Computed values

Formula  Symmetry  System  Functional  Remark  Result
Mo2CrN3  Cmc21  +2.4% biaxial strain in the (001) plane  DFT-LDA  -  average DOS within approximately ±0.4 eV of the Fermi level 0.645 states/eV per atom
In3V3As8  Pm  -  DFT (PBE)  -  average DOS within approximately ±0.4 eV of the Fermi level 0.587 states/eV per atom; spin polarization P close to the Fermi level 1.35 %; largest on-site spin moment 0.460 Bohr magnetons
Nb₅TaC₆  P6̄  biaxial ε_∥ = +1%, (0001) plane  DFT (PBEsol)  doubtful: the cells may differ in a second way, such as a distortion that only some of them made, so their differences needn't come from the stated change  average DOS within approximately ±0.4 eV of the Fermi level 0.599 states/eV per atom; elastic strain energy 3.576 meV atom⁻¹; half-trace of the in-plane stress tensor (compression negative) 3.829 GPa
rhombohedral antimony  R3̄m  -  DFT (PBEsol)  doubtful  average DOS within approximately ±0.4 eV of the Fermi level 0.181 states/eV per atom